Simulation summary

formula	space group	case	method	ionization potential [eV]
Sr$_2$YSbO$_6$	R$\bar{3}$, rhombohedral	(01$\bar{1}$2)-oriented surface, outermost layer 2 O, subsurface YSb, from the bulk band edges	r²SCAN	5.68